Computed values

At the r²SCAN level, triclinic nickel tantalum hydride (NiTa2H12) (No. 2) (remark: doubtful: it includes the strain energy of another functional's geometry) shows a formation enthalpy of 0.1 eV/atom.
According to GGA-PBEsol, tetragonal intermetallic Pd2Co3Pt2Ni (No. 119) has a formation enthalpy of 0.0 eV/atom.
At the r²SCAN level, monoclinic intermetallic Au5In (No. 10) shows a formation enthalpy of -0.1 eV/atom.
At the r²SCAN level, Ca2PH (P4/nmm) shows a formation enthalpy of -1.1 eV/atom.
At the DFT-LDA level, NaLi2AgI4 (Aem2) (remark: doubtful: it includes the strain energy of another functional's geometry) shows a formation enthalpy of -1.2 eV/atom.
According to WC, tetragonal intermetallic MoCo4Ga3 (No. 123) has a formation enthalpy of -0.2 eV/atom.
According to r²SCAN, hexagonal chromium iron boride (CrFeB4) (No. 191) (remark: doubtful: it relaxed to a cell whose proportions differ from the given one's by over 8%) has a formation enthalpy of -0.2 eV/atom.
According to SevenNet-0 (machine-learned potential), NbWRu2Rh2 (Imm2) has a formation enthalpy of -0.1 eV/atom.
According to r²SCAN, orthorhombic intermetallic SrIn (No. 63) has a formation enthalpy of -0.6 eV/atom.
At the r²SCAN level, rhombohedral sodium lithium rhodium selenide (NaLi2Rh3Se6) (No. 148) shows a formation enthalpy of -0.9 eV/atom.
According to GGA-PBEsol, rhombohedral intermetallic Ta3Ru3Ga2 (No. 160) has a formation enthalpy of -0.3 eV/atom.
According to GGA-PBEsol, orthorhombic niobium aluminum nitride (Nb3AlN) (No. 63) has a formation enthalpy of -0.7 eV/atom.